Simulation summary

* ordered Si<sub>0.5</sub>Ge<sub>0.5</sub> [No. 11], (010)-oriented surface, 3.9 Å film, hydrogen-capped: r²SCAN EA 2.74 eV
* CaPd<sub>2</sub>GaGe [No. 129], (100)-oriented surface, 6.2 Å film: r2SCAN+rVV10+SOC vacuum work function 3.95 eV
* MnCo<sub>5</sub>Al<sub>4</sub> [No. 123], neutral Co vacancy (site 1 of 3), 40-atom cell, from the pure elements: PBEsol defect formation enthalpy ΔH<sub>f</sub> 1.49 eV
* Na<sub>3</sub>GaI<sub>4</sub> [No. 139], (100)-oriented surface, 9.6 Å film: HSE06 γ<sub>surf</sub> 0.09 J m-2
* LaPdNiSb<sub>2</sub> [No. 129], (100)-oriented surface, 6.8 Å film: HSE06 (remark: doubtful: it includes the strain energy of another functional's geometry) γ<sub>surf</sub> 0.92 J m-2
* Ba<sub>2</sub>ThCu<sub>2</sub>Se<sub>5</sub> [No. 12], (010)-oriented surface, 4.2 Å film: HSEsol calculated bandgap energy 2.71 eV
* Ag<sub>5</sub>Cu<sub>3</sub> [No. 107]: EAM (force field) bulk modulus 129 GPa
* Sc<sub>2</sub>IrCo<sub>3</sub> [No. 166], neutral Sc on the Ir site, 24-atom cell: r²SCAN density of states N(E) averaged over approximately E<sub>F</sub> ± 0.4 eV 1.144 states/eV per atom